Simulation summary

Within r2SCAN+rVV10 with PBEsol's Born charges and ε∞, perovskite CaTiO3 with 2 Bi for Ca and 2 Sc for Ti in 8 formula units (one quasi-random cell, stress-free, space group P1, pseudocubic axes a ≤ b ≤ c, single domain at 0 K and fixed strain) (remark: this method missed its lab check; the perovskite cell's tilts and polarity may come from its cation order; the cell is polar, so this may be a frozen ferroelectric's response; r2SCAN+rVV10 overestimates undoped CaTiO3's permittivity) is found to have a mean static permittivity of 82.0, a static permittivity along a of 101, a static permittivity along b of 62.6 and a static permittivity along c of 82.3.
Ce-doped tetragonal HfO2 (P42/nmc) with 12.5% of the cation sites substituted (-2% biaxial strain relative to the polar phase's (001) plane, lowest-energy orientation for this phase, one Hf28Ce4O64 SQS cell) was studied in DFT (LDA) (remark: the same calculation in r2SCAN+rVV10 missed its lab check; the tetragonal cell is distorted, and is tetragonal only on average; the cell is held, and may deform if free), where its mean static permittivity (at fixed strain) equals 38.4, its static permittivity normal to the film (at fixed strain, with its fourfold axis along the film's normal) equals 22.3, its lowest principal static permittivity (at fixed strain) equals 22.1, its middle principal static permittivity (at fixed strain) equals 41.1 and its highest principal static permittivity (at fixed strain) equals 51.9.
Within DFT-PBEsol, tetragonal (P42/nmc) ZrO2 with Ho on 6.25% of the cation sites and compensating vacancies on 1.56% of the O sites (stress-free, one quasi-random Zr30Ho2O63 cell) (remark: the same calculation in r2SCAN+rVV10 missed its lab check) is found to have a mean static permittivity (at fixed strain) of 43.5, a lowest principal static permittivity (at fixed strain) of 22.5, a middle principal static permittivity (at fixed strain) of 53.0 and a highest principal static permittivity (at fixed strain) of 54.9.
vacancy-compensated Ca-doped Pca2₁ ZrO2, Ca on 6.25% of cation sites and vacancies on 3.12% of O sites ((001) film, εxx = εyy = 0%, single SQS cell (Zr30Ca2O62)) was studied in DFT-PBEsol (remark: not checked against measurements; the polar phase is strongly distorted), where its mean static permittivity (at fixed strain) equals 31.4, its static permittivity normal to the film (at fixed strain) equals 38.7, its mean optical permittivity equals 5.37, its static permittivity along the long axis a (at fixed strain) equals 24.5, its static permittivity along b (at fixed strain) equals 31.0 and its static permittivity along the polar axis c (at fixed strain) equals 38.7.
Within DFT (LDA), monoclinic (P21/c) Hf0.5Zr0.5O2 where Sc occupies 6.25% of the cation sites and Cl occupies 3.12% of the anion sites (no applied stress, one SQS realization with cell contents Hf15Zr15Sc2O62Cl2) is found to have a mean static permittivity (at fixed strain) of 19.0, a lowest principal static permittivity (at fixed strain) of 15.8, a middle principal static permittivity (at fixed strain) of 19.8 and a highest principal static permittivity (at fixed strain) of 21.3.
tetragonal P42/nmc HfO2 with Lu substituting 6.25% of the cation sites and charge-compensating vacancies on 1.56% of the O sites (+2% biaxial strain relative to the polar phase's (001) plane, lowest-energy orientation for this phase, one Hf30Lu2O63 SQS cell) was studied in DFT-r2SCAN (remark: the same calculation in r2SCAN+rVV10 missed its lab check; the tetragonal cell is distorted, and is tetragonal only on average), where its mean static permittivity (at fixed strain) equals 26.4, its static permittivity normal to the film (at fixed strain, with its fourfold axis in the film's plane) equals 27.4, its lowest principal static permittivity (at fixed strain) equals 17.0, its middle principal static permittivity (at fixed strain) equals 27.0 and its highest principal static permittivity (at fixed strain) equals 35.4.
Within r2SCAN+rVV10, monoclinic (P21/c) ZrO2 with Sc on 6.25% of the cation sites and H on 3.12% of the anion sites (stress-free, one quasi-random Zr30Sc2O62H2 cell) is found to have a mean static permittivity (at fixed strain) of 19.1, a lowest principal static permittivity (at fixed strain) of 15.9, a middle principal static permittivity (at fixed strain) of 20.1 and a highest principal static permittivity (at fixed strain) of 21.2.
a periodic anatase TiO2/SnO2 (001) heterostructure (5 then 1 cation planes, unstressed, s.g. I-4m2, ideal-anatase setting with a ≤ b, monodomain, 0 K, at constant strain) was studied in DFT-PBEsol (remark: the same calculation in r2SCAN+rVV10 missed its lab check), where its mean static permittivity equals 50.3, its static permittivity normal to the layers equals 21.3, its static permittivity along a equals 64.8, its static permittivity along b equals 64.8 and its static permittivity along c equals 21.3.
Within DFT (LDA), polar orthorhombic (Pca21) Hf0.5Zr0.5O2 with Ge on 6.25% of the cation sites and Ce on 6.25% of the cation sites (stress-free, one quasi-random Hf14Zr14Ge2Ce2O64 cell) is found to have a mean static permittivity (at fixed strain) of 25.5, a static permittivity along the long axis a (at fixed strain) of 20.8, a static permittivity along b (at fixed strain) of 27.1 and a static permittivity along the polar axis c (at fixed strain) of 28.7.
Within DFT (LDA), a periodic anatase TiO2/GeO2 (001) heterostructure (5 then 1 cation planes, unstressed, s.g. I-4m2, ideal-anatase setting with a ≤ b, monodomain, 0 K, at constant strain) (remark: the same calculation in r2SCAN+rVV10 missed its lab check) is found to have a mean static permittivity of 31.5, a static permittivity normal to the layers of 19.8, a static permittivity along a of 37.4, a static permittivity along b of 37.4 and a static permittivity along c of 19.8.
Within DFT-HSE06, polar orthorhombic (Pca21) ZrO2 with Ca on 6.25% of the cation sites and Ta on 12.5% of the cation sites (stress-free, one quasi-random Zr26Ta4Ca2O64 cell) is found to have a mean static permittivity (at fixed strain) of 27.2, a static permittivity along the long axis a (at fixed strain) of 21.7, a static permittivity along b (at fixed strain) of 31.1 and a static permittivity along the polar axis c (at fixed strain) of 28.6.
monoclinic (P21/c) Hf0.5Zr0.5O2 with N on 3.12% of the anion sites and compensating vacancies on 1.56% of the O sites (clamped to the polar phase's (111) plane at +2% biaxial strain, in its own lowest orientation, one quasi-random Hf16Zr16O61N2 cell) was studied in r2SCAN+rVV10 (remark: not checked against measurements), where its mean static permittivity (at fixed strain) equals 19.7, its static permittivity normal to the film (at fixed strain, with its long axis at about 55° to the film's normal, its twofold axis at about 55° to the film's normal and the normal within its obtuse angle) equals 20.5, its mean optical permittivity equals 4.94, its lowest principal static permittivity (at fixed strain) equals 17.0, its middle principal static permittivity (at fixed strain) equals 20.7 and its highest principal static permittivity (at fixed strain) equals 21.3.
HfO2, tetragonal, S.G. P42/nmc, cation sites 9.38% La and 9.38% V (no applied stress, one SQS realization with cell contents Hf26La3V3O64) was studied in DFT-HSE06 (remark: the same calculation in r2SCAN+rVV10 missed its lab check; the tetragonal cell is distorted, and is tetragonal only on average), where its mean static permittivity (at fixed strain) equals 31.8, its lowest principal static permittivity (at fixed strain) equals 24.3, its middle principal static permittivity (at fixed strain) equals 33.2 and its highest principal static permittivity (at fixed strain) equals 38.0.
GdScO3 (perovskite) (monodomain epitaxial (111) film, misfit strain +2%, P21/c symmetry, a ≤ b ≤ c in pseudocubic notation, at 0 K and constant strain) was studied in r2SCAN+rVV10 with PBEsol's Born charges and ε∞ (remark: not checked against measurements), where its mean static permittivity equals 25.2, its static permittivity normal to the film equals 26.3, its static permittivity along a equals 23.1, its static permittivity along b equals 23.1 and its static permittivity along c equals 29.4.
Within DFT-PBEsol, rock-salt MgO with 2 Zr and 4 Li on Mg sites in a 16-formula-unit supercell (most stable ordering found, relaxed to zero stress, space group C2/m, pc axes ordered a ≤ b ≤ c, single domain at 0 K, clamped lattice) (remark: the same calculation in r2SCAN+rVV10 missed its lab check; r2SCAN+rVV10 misses the rise in permittivity seen in real (Be,Mg)O films) is found to have a mean static permittivity of 14.3, a static permittivity along a of 14.5, a static permittivity along b of 14.2 and a static permittivity along c of 14.2.
Within DFT (LDA), tetragonal P42/nmc Hf0.25Zr0.75O2 with La substituting 12.5% of the cation sites and charge-compensating vacancies on 3.12% of the O sites (no applied stress, one SQS realization with cell contents Zr21Hf7La4O62) (remark: the same calculation in r2SCAN+rVV10 missed its lab check; the tetragonal cell is distorted, and is tetragonal only on average) is found to have a mean static permittivity (at fixed strain) of 32.9, a lowest principal static permittivity (at fixed strain) of 29.6, a middle principal static permittivity (at fixed strain) of 31.9 and a highest principal static permittivity (at fixed strain) of 37.3.
Within r2SCAN+rVV10 with PBEsol's Born charges and ε∞, rocksalt CaO with 1 Ca replaced by Zn in a supercell of 16 formula units (I4mm, fully optimized at zero pressure, pseudocubic axes ordered a ≤ b ≤ c, single-domain fixed-cell response at 0 K) (remark: this method missed its lab check; functionals give different space groups) is found to have a mean static permittivity of 28.4, a static permittivity along a of 24.6, a static permittivity along b of 24.6 and a static permittivity along c of 36.0.
W/N co-substituted anatase TiO2 with 1 W on the Ti sublattice and 2 N on the O sublattice per 16 f.u. (lowest-energy ordering among those searched, stress-free, space group Pm, ideal anatase axes with a ≤ b, single domain at 0 K, strain fixed) was studied in DFT (LDA) (remark: the same calculation in r2SCAN+rVV10 missed its lab check), where its mean static permittivity equals 45.2, its static permittivity along a equals 50.9, its static permittivity along b equals 57.1 and its static permittivity along c equals 27.4.
Within r2SCAN+rVV10, Y,F-codoped polar orthorhombic Hf0.5Zr0.5O2 (Pca2₁) with Y on 3.12% of cation sites and F on 1.56% of anion sites (no applied stress, one SQS realization with cell contents Zr16Hf15YO63F) is found to have a mean static permittivity (at fixed strain) of 22.8, a static permittivity along the long axis a (at fixed strain) of 19.9, a static permittivity along b (at fixed strain) of 24.4 and a static permittivity along the polar axis c (at fixed strain) of 23.9.
Within DFT-PBEsol, a perovskite SrZrO3 supercell of 8 formula units with 2 Sr replaced by Bi and another 1 Sr removed (lowest-energy config. found, stress = 0, SG Pm, pseudocubic a ≤ b ≤ c, single domain, 0 K, const. strain) (remark: the same calculation in r2SCAN+rVV10 missed its lab check; the cell is polar, so this may be a frozen ferroelectric's response) is found to have a mean static permittivity of 42.4, a static permittivity along a of 50.8, a static permittivity along b of 35.4 and a static permittivity along c of 41.0.
Within DFT (LDA), tetragonal (P42/nmc) Hf0.75Zr0.25O2 with Gd on 12.5% of the cation sites and compensating vacancies on 3.12% of the O sites (stress-free, one quasi-random Hf21Zr7Gd4O62 cell) (remark: the same calculation in r2SCAN+rVV10 missed its lab check; the cell is held, and may deform if free; linear only in small fields; nearer to cubic than to tetragonal) is found to have a mean static permittivity (at fixed strain) of 33.3, a lowest principal static permittivity (at fixed strain) of 26.0, a middle principal static permittivity (at fixed strain) of 34.6 and a highest principal static permittivity (at fixed strain) of 39.2.
Within DFT-r2SCAN, monoclinic HfO2 (P21/c) alloyed with La and W at 6.25% and 3.12% of the metal sites, respectively (no applied stress, one SQS realization with cell contents Hf29La2WO64) is found to have a mean static permittivity (at fixed strain) of 19.6, a lowest principal static permittivity (at fixed strain) of 15.7, a middle principal static permittivity (at fixed strain) of 20.3 and a highest principal static permittivity (at fixed strain) of 22.8.
tetragonal (P42/nmc) HfO2 with La on 3.12% of the cation sites and V on 3.12% of the cation sites (stress-free, one quasi-random Hf30LaVO64 cell) was studied in DFT-HSE06 (remark: the same calculation in r2SCAN+rVV10 missed its lab check; the tetragonal cell is distorted, and is tetragonal only on average; linear only in small fields), where its mean static permittivity (at fixed strain) equals 31.9, its lowest principal static permittivity (at fixed strain) equals 19.1, its middle principal static permittivity (at fixed strain) equals 35.1 and its highest principal static permittivity (at fixed strain) equals 41.5.
polar orthorhombic (Pca21) ZrO2 with Zn on 6.25% of the cation sites and Mo on 6.25% of the cation sites (no applied stress, one SQS realization with cell contents Zr28Zn2Mo2O64) was studied in DFT-PBEsol, where its mean static permittivity (at fixed strain) equals 29.3, its static permittivity along the long axis a (at fixed strain) equals 24.0, its static permittivity along b (at fixed strain) equals 32.0 and its static permittivity along the polar axis c (at fixed strain) equals 31.8.
t-ZrO2 (P42/nmc) with 3.12% C on the anion sites and 3.12% compensating O vacancies (per O site) (no external stress, supercell composition Zr32C2O60) was studied in DFT-HSE06 (remark: the same calculation in r2SCAN+rVV10 missed its lab check), where its mean static permittivity (at fixed strain) equals 43.3, its lowest principal static permittivity (at fixed strain) equals 21.1, its middle principal static permittivity (at fixed strain) equals 51.4 and its highest principal static permittivity (at fixed strain) equals 57.6.
RP-phase Sr4Hf3O10 ((001) film biaxially strained by -2%, P21/c structure, indexed on the parent RP cell with a ≤ b, single domain, clamped at constant strain, 0 K) was studied in DFT (LDA) (remark: not checked against measurements; the Ruddlesden-Popper cell can't hold tilts that may lower it), where its mean static permittivity equals 26.4, its static permittivity normal to the film equals 18.7, its static permittivity along a equals 30.3, its static permittivity along b equals 30.3 and its static permittivity along c equals 18.7.
Within DFT-PBEsol, tetragonal P42/nmc Hf0.5Zr0.5O2 with Tb substituting 6.25% of the cation sites and charge-compensating vacancies on 1.56% of the O sites (no applied stress, one SQS realization with cell contents Hf15Zr15Tb2O63) (remark: the same calculation in r2SCAN+rVV10 missed its lab check; functionals disagree widely) is found to have a mean static permittivity (at fixed strain) of 49.4, a lowest principal static permittivity (at fixed strain) of 22.6, a middle principal static permittivity (at fixed strain) of 56.4 and a highest principal static permittivity (at fixed strain) of 69.4.
perovskite-phase SrTiO3 with Ca occupying 4 of the Sr sites and Zr occupying 4 of the Ti sites in 8 formula units (single-domain crystal at 0 K modeled by one zero-stress SQS, strain held fixed, space group P1, pseudocubic lattice constants a ≤ b ≤ c) was studied in DFT-PBEsol (remark: the same calculation in r2SCAN+rVV10 missed its lab check; the perovskite cell's tilts and polarity may come from its cation order; the cell is polar, so this may be a frozen ferroelectric's response; omits the quantum motion that keeps real SrTiO3 non-polar), where its mean static permittivity equals 66.2, its static permittivity along a equals 84.5, its static permittivity along b equals 57.7 and its static permittivity along c equals 56.3.
Gd,F-codoped t-HfO2 (P42/nmc) with 12.5% Gd on the cation sublattice and 6.25% F on the anion sublattice (no applied stress, one SQS realization with cell contents Hf28Gd4O60F4) was studied in r2SCAN+rVV10 (remark: this method missed its lab check; the tetragonal cell is distorted, and is tetragonal only on average), where its mean static permittivity (at fixed strain) equals 35.4, its lowest principal static permittivity (at fixed strain) equals 20.5, its middle principal static permittivity (at fixed strain) equals 34.5 and its highest principal static permittivity (at fixed strain) equals 51.4.
Sc-substituted m-phase Hf0.75Zr0.25O2 (P21/c) with a Sc cation fraction of 12.5% and a compensating O-vacancy fraction of 3.12% (no applied stress, one SQS realization with cell contents Hf21Zr7Sc4O62) was studied in DFT (LDA), where its mean static permittivity (at fixed strain) equals 17.3, its lowest principal static permittivity (at fixed strain) equals 14.8, its middle principal static permittivity (at fixed strain) equals 18.1 and its highest principal static permittivity (at fixed strain) equals 19.1.
monoclinic HfO2 (P21/c) alloyed with Al and P at 9.38% and 9.38% of the metal sites, respectively (no applied stress, one SQS realization with cell contents Hf26Al3P3O64) was studied in DFT-HSE06, where its mean static permittivity (at fixed strain) equals 17.2, its lowest principal static permittivity (at fixed strain) equals 14.2, its middle principal static permittivity (at fixed strain) equals 16.3 and its highest principal static permittivity (at fixed strain) equals 21.0.
tetragonal (P42/nmc) Hf0.5Zr0.5O2 with Y on 12.5% of the cation sites and Mo on 6.25% of the cation sites (stress-free, one quasi-random Hf13Zr13Y4Mo2O64 cell) was studied in DFT-HSE06 (remark: the same calculation in r2SCAN+rVV10 missed its lab check; the tetragonal cell is distorted, and is tetragonal only on average), where its mean static permittivity (at fixed strain) equals 32.5, its lowest principal static permittivity (at fixed strain) equals 22.9, its middle principal static permittivity (at fixed strain) equals 34.8 and its highest principal static permittivity (at fixed strain) equals 39.7.